Q: What does DFT-PBEsol give for Sr2Pt4Si3 (I-4m2, no. 119) (biaxial ε∥ = -3%, (100) plane)?
A: The real part of the complex refractive index at 193 nm is 1.551 and the optical constant k at λ = 193 nm is 1.575.

Task: estimate the DFT-PBEsol result for CdPbSeTe (P4/nmm, no. 129) (pressure: 1 GPa).
Answer: real part of the complex refractive index at 193 nm 1.266 and optical constant k at λ = 193 nm 1.728

Q: What does rSCAN give for ordered Sn0.5Si0.5C3 (Amm2, no. 38)?
A: The real part of the complex refractive index at 193 nm is 1.002 and the optical constant k at λ = 193 nm is 0.947.

Task: estimate the DFT (LDA) result for Mo2Cu3 (P4/nmm, no. 129).
Answer: real part of the complex refractive index at 193 nm 1.031